unsupported 6-cation-layer (001) slab cleaved from ferroelectric o-HfO2 (Pca21), polar direction c, 1×2 lateral cell, positive face capped with 2 OH⁻ and negative face with 2 H⁺, 1 Ca atoms on the Hf sublattice and 1 vacant O site per 52 Å² cell, dopants confined to the outermost cation layer of the negative-polarity face; r2SCAN+rVV10 (remark: not checked against measurements); average effective coordination number (ECN) of calcium atoms: 4.8; mean Ca–ligand bond length: 2.299 Å; average net Bader charge per Ca atom: 1.62 e; shortest Ca–V_O distance: 2.08 Å; mean change in the vectors of bonds distant from the dopant sites: 0.01 Å